According to r2SCAN+rVV10 on rev-vdW-DF2 geometries, an ordered monolayer of the phosphonic acid C12H11O3P (R-PO(OH)2 → RPO3H* + ½ H2, R = biphenyl-4-yl) on adsorbate-free Ir(111) surface (5.24 molecules per nm², 2 per cell) (remark: not checked against measurements) has a φ (uncoated substrate) of 5.63 eV.
At the BEEF-vdW on rev-vdW-DF2 geometries level, an ordered monolayer of the carboxylic acid C13H23F3O2 (R-COOH → RCOO* + ½ H2, R = 12,12,12-trifluorododecyl) on adsorbate-free W(110) surface (3.54 molecules per nm², 1 per cell) (remark: not checked against measurements) shows a φ (uncoated substrate) of 5.06 eV.
At the BEEF-vdW on rev-vdW-DF2 geometries level, an ordered monolayer of the carboxylic acid C3H6O2 (R-COOH → RCOO* + ½ H2, R = ethyl) on bare Ta(110) (4.35 molecules per nm², 1 per cell) (remark: not checked against measurements) shows a φ (uncoated substrate) of 5.01 eV.
At the optB88-vdW on rev-vdW-DF2 geometries level, an ordered monolayer of the phosphonic acid C10H6F17O3P (R-PO(OH)2 → RPO3H* + ½ H2, R = 1H,1H,2H,2H-perfluorodecyl) on bare WC(0001), ending in W (2.73 molecules per nm², 1 per cell) (remark: not checked against measurements; noisy by about 0.05 eV) shows a φ (uncoated substrate) of 5.08 eV.
At the r2SCAN+rVV10 on rev-vdW-DF2 geometries level, an ordered monolayer of the carboxylic acid C11H5F17O2 (R-COOH → RCOO* + ½ H2, R = 1H,1H,2H,2H-perfluorodecyl) on adsorbate-free Co(0001) surface (3.81 molecules per nm², 2 per cell) (remark: not checked against measurements) shows a φ (uncoated substrate) of 5.12 eV.
At the optB88-vdW on rev-vdW-DF2 geometries level, an ordered monolayer of the sulfonic acid C6H6O3S (R-SO3H → RSO3* + ½ H2, R = phenyl) on bare Ru(0001) (3.17 molecules per nm², 1 per cell) (remark: not checked against measurements; noisy by about 0.05 eV) shows a φ (uncoated substrate) of 5.32 eV.
At the optB88-vdW on rev-vdW-DF2 geometries level, an ordered monolayer of the phosphonic acid C11H23O3P (R-PO(OH)2 → RPO3H* + ½ H2, R = undec-10-enyl) on bare NiAl(110) (3.46 molecules per nm², 2 per cell) (remark: not checked against measurements; noisy by about 0.05 eV) shows a φ (uncoated substrate) of 4.90 eV.
According to optB88-vdW on rev-vdW-DF2 geometries, an ordered monolayer of the carboxylic acid C7H6O2 (R-COOH → RCOO* + ½ H2, R = phenyl) on adsorbate-free Rh(111) surface (3.22 molecules per nm², 1 per cell) (remark: not checked against measurements; noisy by about 0.05 eV) has a φ (uncoated substrate) of 5.47 eV.
According to BEEF-vdW on rev-vdW-DF2 geometries, an ordered monolayer of the phosphonic acid C18H39O3P (R-PO(OH)2 → RPO3H* + H*, R = octadecyl, H* on a surface anion) on clean (110) facet of RuO2 (5.1 molecules per nm², 2 per cell) (remark: not checked against measurements; r2SCAN+rVV10's magnetism here may be an artefact) has a φ (uncoated substrate) of 5.78 eV.
At the optB88-vdW on rev-vdW-DF2 geometries level, an ordered monolayer of the phosphonic acid C12H27O3P (R-PO(OH)2 → RPO3H* + ½ H2, R = dodecyl) on bare CoSi2(111), ending in a Si-Co-Si trilayer (3.28 molecules per nm², 2 per cell) (remark: not checked against measurements; noisy by about 0.05 eV) shows a φ (uncoated substrate) of 5.31 eV.
According to optB88-vdW on rev-vdW-DF2 geometries, an ordered monolayer of the thiol C6H5F9S (R-SH → RS* + ½ H2, R = 1H,1H,2H,2H-perfluorohexyl) on adsorbate-free Pt(111) surface (3 molecules per nm², 1 per cell) (remark: not checked against measurements; noisy by about 0.05 eV) has a φ (uncoated substrate) of 6.00 eV.
At the optB88-vdW on rev-vdW-DF2 geometries level, an ordered monolayer of the thiol C6H5F9S (R-SH → RS* + ½ H2, R = 1H,1H,2H,2H-perfluorohexyl) on adsorbate-free Al(111) surface (2.9 molecules per nm², 1 per cell) (remark: not checked against measurements; noisy by about 0.05 eV) shows a φ (uncoated substrate) of 4.20 eV.